Computed values

We ran r²SCAN on r²SCAN+rVV10 geometries on one Ne atom in amorphous phase of SnO2 (guest in the most stable position of one cell, its centre 2.35 Å from the nearest atom of the empty glass, nearest guest–host pair Ne–O at 2.45 Å) (remark: not checked against measurements; a learned potential made the glass) and found that its gas insertion energy E_ins (w.r.t. the free gas, negative for binding) is 0.65 eV.
When an extra Ag atom in organosilicate glass (SiCOH) with two methyl groups to three Si (charge +2, Fermi level at mid-gap, mean over cells' lowest sites) is calculated with DD-PBE0 on r²SCAN geometries (remark: not checked against measurements; the glass is a bond-switching model; this method may prefer other sites), the E_sol (ref. free Ag atom) is 2.82 eV.